DFT results

amorphous SiO$_2$ surface carrying 4.1 × 10¹⁴ OH/cm², band of the bend of OH bonded to Ru and Si (mixed with the bend of OH bonded to Si; one mode per cell) at the reacting site before the step O-H* + O-Ru(EtCp)* → (O)2Ru* + EtCpH (earlier: Ru(EtCp)(dmpd) binds at O-H and loses dmpd as Hdmpd; dmpd = 2,4-dimethylpentadienyl), A$_{cell}$ = 1.5 nm² | GGA-PBEsol (remark: not checked against measurements; one small patch, and a learned potential made the glass) | infrared intensity (per cell, field normal to the surface) 1.0 km/mol
hydroxylated m-HfO$_2$($\bar{1}$11) with 2.3 terminal and 2.3 bridging OH groups per nm², reaction W(CO)6 → W(CO)5* + CO (neutral ligand's displacement), lateral cell area of 1.31 nm² | transition-state theory on r2SCAN+rVV10 (remark: not checked against measurements; the barrier may be largely the molecule's release from another site) | log10 of the rate of crossing the barrier in s⁻¹ (from the gas at 1 Torr, per free site, 100 °C) -6.1 | log10 of the rate of crossing the barrier in s⁻¹ (from the gas at 1 Torr, per free site, 200 °C) -4.8 | log10 of the rate of crossing the barrier in s⁻¹ (from the gas at 1 Torr, per free site, 300 °C) -4.0 | log10 of the rate of crossing the barrier in s⁻¹ (from the gas at 1 Torr, per free site, 400 °C) -3.3